Simulation summary

| compound | space group | system | theory | quadrupole coupling eQVzz/h of ²⁵Mg [MHz] | net spin on the atom (in its Voronoi cell) [electrons] |
|---|---|---|---|---|---|
| MgO | Fm-3m | Sc on Mg's site next to a vacancy of Mg, charge +2, spin 3/2, about C2v symmetry, nucleus: Mg with 6 O at 2.01 to 2.24 Å, 2.24 Å from the atom with the most spin, mean of 2 alike | r²SCAN on HSE06 geometries | 4.08 | 0.005 |